Computed values

monoclinic HfO2, niobium substitutional on hafnium paired with an oxygen monovacancy, charge -2, spin 1/2, on the O site with 4 Hf at a mean 2.20 Å, about C1 symmetry, nucleus: O with 2 Hf at 2.01 to 2.02 Å and 1 Nb at 2.08 Å, 2.08 Å from the atom with the most spin | PBEsol on HSE06 geometries (remark: the sign means little, as η is near 1) | quadrupole coupling eQVzz/h of ¹⁷O: -0.97 MHz
monoclinic ZrO2 (P21/c), Ca on Zr's site next to Ta on Zr's site, charge 0, spin 1/2, about C1 symmetry, nucleus: O with 2 Zr at 2.13 to 2.22 Å and 1 Ca at 2.28 Å, with the most spin | r²SCAN on HSE06 geometries (remark: this charge is never the stable one) | quadrupole coupling eQVzz/h of ¹⁷O: -13.5 MHz | net spin on the atom (in its Voronoi cell): 0.757 electrons
HfZrO4 (Pc), W on Hf's site next to a vacancy of O, polar orthorhombic phase, Hf and Zr in alternate (001) planes, charge +3, spin 1/2, on the O site with 2 Hf and 2 Zr at a mean 2.19 Å, about C1 symmetry, nucleus: O with 1 W at 1.98 Å and 2 Zr at 2.08 to 2.21 Å, 1.98 Å from the atom with the most spin | HSE06 (remark: the sign means little, as η is near 1) | quadrupole coupling eQVzz/h of ¹⁷O: 2.86 MHz | field-gradient asymmetry η: 0.97
cubic In2O3, nitrogen substitutional on oxygen paired with a tin substitutional on indium, charge +1, spin 1/2, on the In site with 6 O at a mean 2.18 Å, about C1 symmetry, nucleus: O with 4 In at 2.16 to 2.23 Å, 2.81 Å from the atom with the most spin | r²SCAN on HSE06 geometries | quadrupole coupling eQVzz/h of ¹⁷O: 0.82 MHz | net spin on the atom (in its Voronoi cell): 0.055 electrons